{"formula": "glassy InGaZnO₄", "case": "O atom (bonded to 1 In and 2 Ga; 3.67 Å from the defect) at an O vacancy (charge +2; the missing O was bonded to 1 In, 2 Ga and 1 Zn; nearest metals Ga at 2.3 Å, In at 2.4 Å, Ga at 2.5 Å, Ga at 2.8 Å and Zn at 2.9 Å)", "xc": "HSE06 on r2SCAN geometries", "remark": "such values missed their lab check; a learned potential made the glass", "nuclear quadrupole coupling constant C_Q of ¹⁷O [MHz]": 6.21}